formula & system & functional & remark & result \\
\hline
gas-phase reaction SiCl(CH3)3 + Si(OH)(OSiH3)3 → Si(OH)(CH3)3 + SiCl(OSiH3)3 & second reactant: a molecular model of a lone silanol; surface modeled: silica & CCSD(T)//ωB97X-D3(BJ) & not checked against measurements & ΔH of reaction at 298 K 23.4 kJ mol⁻¹ \\
Ti substituting for Si at the (112)[1-10] symmetric tilt grain boundary in C11b MoSi2 & most stable site, one solute atom per 0.82 nm² & r2SCAN & - & distance between the titanium solute and its closest silicon neighbor 2.55 Å; distance between the titanium solute and its closest molybdenum neighbor 2.70 Å; Bader charge of solute Ti 1.34 e; site volume of the Ti solute from Voronoi tessellation 17.1 Å^3 \\
Si$_4$O$_5$N$_2$/Si(001) interface & Si dangling bond (backed by three Si, a model of the Pb1 centre) with added OH near the interface, Si side of interface 2, d = 1.1 Å & HSE06 & one site in one model; the site was built around H, so may be tight; a lower structure may be missing; not checked against measurements & passivation reaction energy (negative if exothermic) exchanging atoms with O2 molecules and H2 molecules (Fermi level at mid-gap of Si) -3.72 eV; passivation energy with H$_2$O, releasing 1/2 H$_2$ (negative if exothermic, Fermi level at Si midgap) -1.11 eV \\
F⁻-assisted hydrolysis of the Si–Si bond in the silicon cluster model SiH(SiH$_3$)$_2$-SiH$_3$ in aqueous solution & 3 additional explicit water molecules, 1 M etchant, associative mechanism & ωB97M-V/SMD//B3LYP-D4 & this method missed its lab check & E$_{el}$(product complex) − E$_{el}$(separated reactants) -75.9 kJ mol⁻¹ \\
amorphous In$_2$O$_3$ & In atom (bonded to 6 O at 2.10 to 2.25 Å), undefected host, quenched structure no. 4 & LAK on r2SCAN geometries & such values missed their lab check, which had only other elements; a learned potential made the glass & ¹¹⁵In C_Q 120 MHz \\
HNMe2 adsorbed on bare Cu2O(111) & intact molecule, surface coverage 0.81 nm^-2 & rev-vdW-DF2//r2SCAN+rVV10 & - & ΔE$_{ads}$ (negative means binding) -1.70 eV \\
α-quartz SiO2(0001) with 9.7 geminal silanols per nm² & ordered monolayer of the aminosilane C8H21NSi (O-H* + R-SiMe2(NMe2) → O-SiMe2R* + HNMe2, R = butyl), 1.95 molecules per nm², 2 per cell & rev-vdW-DF2 & this kind of calculation missed its lab check; such tilts were far too large & average cant angle of the tails, measured from the surface normal 62 degrees \\
amorphous InGaZnO$_4$ & O atom (bonded to 1 In, 2 Ga and 1 Zn; 3.79 Å from the defect) at interstitial H (charge -1; as H on metal; nearest metals Zn at 1.7 Å, Ga at 1.7 Å, Zn at 2.7 Å, Ga at 3.2 Å and Ga at 3.2 Å) & HSE06 on r2SCAN geometries & such values missed their lab check; a learned potential made the glass; usually not the lowest form at this charge & ¹⁷O quadrupole coupling C_Q (eQV_zz/h) 2.95 MHz \\
pair of neutral Se and W atoms in vacuum & spin-polarized (unrestricted), lowest state found & scalar-relativistic PBE0 & unlike r2SCAN's & twice the total spin projection (2S_z) at 1.3 Å 2; twice the total spin projection (2S_z) at 1.4 Å 2; twice the total spin projection (2S_z) at 1.5 Å 2; twice the total spin projection (2S_z) at 1.6 Å 2; twice the total spin projection (2S_z) at 1.8 Å 2; twice the total spin projection (2S_z) at 2 Å 2 \\
aqueous cleavage of the Si-Si bond of SiH-Si across the dimer of a nine-atom cage cut from Si(100) and capped with H (a cluster model of silicon) by HF & extra explicit H2O: 3, etchant: 1 mol/L, pathway: direct, no adduct & ωB97M-V/SMD//B3LYP-D4 & this method missed its lab check; in ωB97M-V/SMD it lies below a neighboring minimum, so is no barrier from that side & Gibbs energy ΔG of transition state 2 (transfer of hydrogen) relative to the infinitely separated reactants at 25 °C 84.9 kJ mol⁻¹ \\
N dangling bond with three Ga back bonds close to the interface of HfO$_2$ on (0001) GaN & 1.1 Å into the GaN from interface 2, the N face, (000-1), of GaN against HfO2, total charge +1, reaction: among the atoms of N-H + H on an anion, a step that breaks N-H, Hf-O, O-H and Hf-H and forms N-Hf, N-H, O-Hf, O-H and Hf-O & HISS & one path at one site in one model; may include a change elsewhere in the stack; not checked against measurements & relative IS energy (reference: neutral dangling bond alone + H$_2$ gas + hole at E$_v$ of GaN) -4.39 eV \\
reaction HBr* → Br* + H* on Si/Ti-terminated C54-TiSi2(131) (axes a < b < c) & - & rev-vdW-DF2 & not checked against measurements & reaction energy with each species adsorbed separately -2.10 eV \\